Calculated properties

Compound; Symmetry; Case; Method; Remark; Result
interstitial carbon just below the aluminum-terminated (100) surface of NiAl; -; 1.5 C atoms/nm², most stable site 2.15 to 4.3 Å deep; rev-vdW-DF2; "this method missed its lab check on pure metals; the clean slab may be magnetic"; E_abs(C) relative to gas-phase CH4 minus 2 H2 (negative = energetically favorable) 3.80 eV
Ge(001)-2x1:H; -; reaction CH3(g) + H* → CH4(g) (abstraction by a radical) at a surface Sn atom next to Ge, 2.56 nm² cell; HSE06-D3(BJ)//r2SCAN+rVV10 with a CCSD(T) cluster correction; "r2SCAN+rVV10 missed its lab check on barriers; no saddle was found; the barrier from the intact adsorbed state is unknown"; effective energy barrier including the desorption step (largest climb from any state to any later state) 0.16 eV
diamond cubic Si; Fd-3m, no. 227; Au–S defect pair (AuSi–SSi), charge 0, spin 1/2, about Cs symmetry, nucleus: Si with 4 Si at 2.35 to 2.36 Å, 5.86 Å from the atom with the most spin, mean of 2 alike; DD-PBE0 on HSE06 geometries; the isotropic part lacks core polarization; "isotropic ²⁹Si hyperfine parameter A_iso -9.84 MHz; b(²⁹Si) (A∥ = a + 2b) -1.97 MHz"
gas-phase ion-pair formation e⁻ + AsCl2(OiPr) → AsCl(OiPr)⁺ + Cl⁻ + e⁻; -; -; ωB97M-V//ωB97X-D3(BJ); not checked against measurements; thermodynamic threshold energy at 0 K 7.32 eV
a-GaZnO (Ga:Zn = 5:1); -; "O vacancy with one H 2.3 Å away (charge 0; as H on metal; the missing O was bonded to 3 Ga; the metals nearest to the vacant site are Ga at 1.8 Å, Ga at 2.0 Å, Ga at 2.2 Å, Ga at 3.1 Å and Zn at 3.4 Å)"; LAK on r2SCAN geometries; "not checked against measurements; a learned potential made the glass; this form is never the stable one in HSE06"; "RMS field spread σB of the whole In, Ga and H EPR hyperfine pattern about its center of gravity 80.1 mT; standard deviation of the complete electron paramagnetic resonance line shape from hyperfine coupling to all indium, gallium and hydrogen nuclei but the single largest contributor 4.3 mT; spin delocalization (participation ratio, fraction of the ~170-atom cell) 0.032"
hydroxylated cubic bixbyite In2O3(111) at a bridging OH coverage of 3.4 per nm²; -; "band of the In-O stretch of O bonded to In and Mo (mixed with the Mo-Cl stretch of Cl bonded to Mo; one mode per cell) at the reacting site after the step O-H* + MoO2Cl2 → O-MoO2Cl* + HCl, 1.8 nm² cell"; PBEsol; "such values missed their lab check in r2SCAN+rVV10; noisy force constants; the product may have lower forms"; harmonic frequency ω 332 1/cm
C on O's site near the interface of amorphous SiO2 on amorphous InGaZnO4; -; 1.7 Å into the amorphous InGaZnO4 from interface 1; TASK; "one site in one model; the glass itself may hold the carrier; includes a wider rearrangement of the stack; an unsure charge correction; the same calculation in HSE06 missed its lab check"; ε(+4/+2) − E_VBM, a-InGaZnO4 2.13 eV
amorphous Ga-Zn oxide (Ga:Zn = 2:1); -; "Zn atom (bonded to 5 O; to 6 O without the defect; 3.70 Å from the defect) at interstitial H (charge -1; as a hydroxyl; nearest metals Ga at 2.4 Å, Zn at 2.5 Å, Zn at 2.6 Å, Zn at 2.6 Å and Ga at 2.7 Å)"; HSE06 on r2SCAN geometries; "such values missed their lab check; a learned potential made the glass; metals trap two of the electrons; includes a lasting rearrangement of the glass"; nuclear quadrupole coupling constant C_Q of ⁶⁷Zn 24.0 MHz
a-Ta2O5 surface, OH coverage 4.7 nm⁻²; -; reaction O-H* + AlMe2(OiPr) → O-AlMe(OiPr)* + CH4 (first ligand exchange), 1.27 nm² cell; transition-state theory on ωB97M-V//r2SCAN+rVV10; "r2SCAN+rVV10 missed its lab check on barriers; one patch of a glass that a learned potential made"; "log₁₀ of the first-order rate constant for reaction from the adsorbed state, in s⁻¹, at 100 °C 0.5; log₁₀ of the first-order rate constant for reaction from the adsorbed state, in s⁻¹, at 200 °C 2.9; log₁₀ of the first-order rate constant for reaction from the adsorbed state, in s⁻¹, at 300 °C 4.4; log₁₀ of the first-order rate constant for reaction from the adsorbed state, in s⁻¹, at 400 °C 5.5"
dissociation of adsorbed CH3OH into adsorbed CH2OH and H on Si/Ti-terminated C54 TiSi2(131) (a < b < c setting); -; -; rev-vdW-DF2; the barrier may be too low, as DFT didn't follow the whole path; "C-H bond length in the transition state (breaking bond) 1.75 Å; modulus of the imaginary harmonic frequency of the transition structure on a rigid slab 246 1/cm; q_Bader(ads) at the TS -0.58 e; E_ZPE(TS) − E_ZPE(IS) -0.17 eV"
hexagonal Pd2Si; P-62m, no. 189; interstitial Nb atom (Nb_i); RPBE on r2SCAN geometries; "not checked against measurements; a lower, disordered structure isn't counted"; solution energy of Nb relative to bulk Nb 1.25 eV
unsaturated bond on a Ga atom bonded to three N atoms, close to the interface of SiO2 on the polar faces of Al0.25Ga0.75N; -; 0.6 Å into the Al0.25Ga0.75N from interface 1, the metal face, (0001), of Al0.25Ga0.75N against SiO2, total charge 0, reaction: among the atoms of Ga-H + HF, a step that breaks Ga-H and F-H and forms Al-F and H-H; HSE06; "one path at one site in one model; a more direct path may be much lower; an end point may not be fully relaxed; not checked against measurements"; energy of the transition state with respect to a lone neutral passivated site and a free HF molecule -0.35 eV